PBE0-D3(BJ)//ωB97X-D3(BJ) run on gaseous CoCp(C4H6), name: (butadiene)(cyclopentadienyl)cobalt (remark: not checked against measurements; the double hybrid and the other functionals disagree) finished: vertical ionization energy = 6.69 eV, adiabatic ionization energy = 6.35 eV
PBEsol ΔSCF on r2SCAN+rVV10 geometries run on clean (111) surface of iridium, Cl atom (in Cl3Mo; bonded to Mo) of the adsorbed product of the step MoCl4* → MoCl3* + Cl* (earlier: MoCl5 dissociates at its bond to Cl), coverage 0.98 × 10¹⁴ cm⁻² (remark: its lab check passed, but had no case like this; the product may have lower forms; a charge-transfer final state, so the main line may lie higher) finished: core-level Cl 2p3/2 binding energy (from the Fermi level, calibrated to one measured line) = 197.52 eV
r2SCAN on HSE06 geometries run on hexagonal GaN, (Li_Ga–Ge_Ga) defect complex, charge +1, spin 1, about C1 symmetry, nucleus: Ga with 4 N at 1.93 to 1.95 Å, 3.88 Å from the atom with the most spin finished: quadrupole coupling eQVzz/h of ⁶⁹Ga = 11.8 MHz, net spin on the atom (in its Voronoi cell) = -0.005 electrons
DFT-r2SCAN run on amorphous GaZnO_x (Ga/Zn = 1/2), Zn atom (bonded to 4 O; 3.32 Å from the defect) at an O vacancy holding one H (charge -1; as H on metal; the missing O was bonded to 1 Ga and 2 Zn; nearest metals Zn at 1.4 Å, Ga at 1.6 Å, Zn at 2.3 Å, Zn at 3.2 Å and Zn at 3.3 Å) (remark: not checked against measurements; a learned potential made the glass; metals trap two of the electrons, and in HSE06 such forms are almost never as stable as charge +1; without the cell's charged background, about 0.2 eV higher per unit of positive charge; with the core hole its sign may differ) finished: initial-state Zn 1s binding-energy shift (relative to its element's mean in the defect-free film) = -0.10 eV, initial-state Zn 1s binding-energy shift (relative to the same atom without the defect) = 0.05 eV
PBEsol on HSE06 geometries run on monoclinic HfO2 in P21/c, Ta on Hf's site next to interstitial H, charge -1, spin 1/2, about C1 symmetry, nucleus: Hf with 7 O at 2.01 to 2.28 Å, 3.9 Å from the atom with the most spin finished: net spin on the atom (in its Voronoi cell) = 0.011 electrons
DFT-r2SCAN run on RuSi in Pm-3m, No. 221, shear plane (112), shear direction [11-1], remaining stresses zero finished: strain normal to the plane (at 1.4% shear strain) = 0.4 %, strain normal to the plane (at 3.5% shear strain) = 0.9 %, strain normal to the plane (at 7% shear strain) = 2.0 %, strain normal to the plane (at 10.5% shear strain) = 3.3 %
r2SCAN+rVV10 run on single O atom on free-standing graphene with a 5-7-7-5 (Stone-Wales) defect (remark: r2SCAN+rVV10 missed the one such barrier measured; bonds of the sheet break open; only between two bound sites, not for getting free) finished: barrier to pass through the sheet from where it lands = 2.25 eV
rev-vdW-DF2//r2SCAN+rVV10 run on Ge(110) with 1 ML on-top H (one per top Ge) and 4.4 O/nm² adsorbed, reaction 1/2 O2(g) → O(surface), surface unit cell of 1.36 nm² (remark: r2SCAN+rVV10 missed its lab check on metals) finished: mean reaction energy (from zero up to this coverage) = -2.74 eV, mean reaction energy (from 1.5 per nm² up to this coverage) = -2.79 eV